Simulation summary

crystal & method & remark & reaction energy relative to isolated adsorbed species, without coadsorbate interactions [eV] \\
\hline
splitting of surface-bound RuCl into adsorbed ruthenium and chlorine atoms on Ru(0001) & rev-vdW-DF2 & this method puts whole depositions too far uphill & -0.14 \\
*NH$_2$NH → *NHNH + *H over Mo(110) & rev-vdW-DF2 & not checked against measurements & -0.79 \\